DFT results

## a single Ti adatom on W(110) under 3% of biaxial compression
r2SCAN+rVV10 results
adatom–W bond length (shortest) at the lowest-barrier diffusion transition state: 2.52 Å
perpendicular height at the transition state for the most favourable hop, referenced to the clean surface's highest atom: 2.08 Å
Bader charge at the saddle point for the most favorable hop: 0.87 e
magnitude of the adatom's Hirshfeld magnetic moment (spin only) at the easiest hop's transition state: 1.32 Bohr magnetons